Computed values

According to ωB97M-V//ωB97X-D3(BJ), the gas-phase dissociative ionization e⁻ + PCl2(NHtBu) → PCl2 + NHtBu⁺ (rearranged) + 2 e⁻ (remark: not checked against measurements) has an E$_{th}$ (thermochemical, 0 K) of 8.26 eV. According to PBEsol + Boltzmann transport with a constant relaxation time, Zr3Al4C6 (R-3m) (r2SCAN structure) (remark: the same calculation in r2SCAN missed its lab check on Hall coefficients for a constant mean free path; a component's sign depends on the scattering that is assumed; may not be converged; so anisotropic that a polycrystal's value can lie far from the mean) has a low-field Hall coefficient R$_0$ for H ∥ a at T = 295 K of 0.128 ×10⁻¹⁰ m³/C, an ordinary Hall coefficient R$_0$ in the low-field limit (T = 295 K, H ∥ c, negative for electrons) of -0.774 ×10⁻¹⁰ m³/C and a direction-averaged ordinary low-field Hall coefficient R$_H$ at 295 K (negative for electrons) of -0.173 ×10⁻¹⁰ m³/C. At the PBEsol level, the (20$\bar{2}$3) twin–matrix interface in WC-type WC (remark: not checked against measurements) shows a work of separation per unit area of 6.04 J/m². At the ωB97M-V/SMD//B3LYP-D4 level, the aqueous cleavage of the Si-Si bond of SiH-Si under the dimer of a nine-atom cage cut from Si(100) and capped with H (a cluster model of silicon) by F⁻ (3 additional explicit water molecules, 1 M etchant, direct pathway without adduct formation) (remark: this method missed its lab check) shows a gas-phase electronic energy component of the Gibbs free energy of activation at 25 °C of 5.7 kJ mol⁻¹, an implicit-solvent correction to the activation free energy at 25 °C of 69.8 kJ mol⁻¹, a ΔZPVE term in ΔG‡ (25 °C) of -12.5 kJ mol⁻¹, a thermal correction to ΔH‡ at 25 °C (ZPE not included) of 1.0 kJ mol⁻¹ and a contribution of the entropy of activation to ΔG‡ at 25 °C (−TΔS‡) of 54.3 kJ mol⁻¹. According to PBEsol ΔSCF on r²SCAN+rVV10 geometries, a Cl atom (in CH3AlCl; bonded to Al) of reacted AlMe2Cl (split into CH3AlCl (on O) and CH3 (on O)) on bare amorphous InGaZnO4 (coverage 0.86 per nm²) (remark: its lab check passed, but had no case like this; one small patch, and a learned potential made the glass; other products may be lower) has a Cl 2p3/2 core-electron binding energy (CEBE) from the adsorbate-free substrate's vacuum level on a scale anchored to one measured line of 204.57 eV. According to PBEsol, intermetallic ScPtIn (P$\bar{6}$2m) (after r2SCAN structural relaxation) has a ballistic conductance per unit area across the (0001) plane of 0.625 ×10¹⁵ S/m², a ballistic conductance per unit area across the (10$\bar{1}$0) plane of 0.369 ×10¹⁵ S/m², a ballistic conductance per unit area across the (11$\bar{2}$0) plane of 0.367 ×10¹⁵ S/m² and a ballistic conductance per unit area across the (10$\bar{1}$1) plane of 0.619 ×10¹⁵ S/m². According to scalar-relativistic Hartree-Fock, a free pair of neutral xenon and lead atoms (classical trajectories on the repulsive branch of the lowest potential curve found, at the stated c.m. energy) (remark: not checked against measurements) has a diffusion cross section at 100 eV of 6.57 Å², a diffusion cross section at 300 eV of 4.17 Å², a diffusion cross section at 1000 eV of 2.41 Å² and a diffusion cross section at 3000 eV of 1.33 Å². According to r2SCAN, O$_2$ as a molecular interstitial in an amorphous oxide with cation composition Ga:Zn = 1:1 (charge -1, as a superoxide ion, with O bonded to Ga at 2.14 Å, Zn at 2.19 Å, and O bonded to Ga at 1.95 Å, Zn at 2.30 Å) (remark: a learned potential made the glass) has a bond distance R_O–O of 1.330 Å, an ω$_{max}$ of the defect (harmonic, host fixed) of 1110 cm-1 and a mean Bader charge on those oxygen atoms of -0.42 e.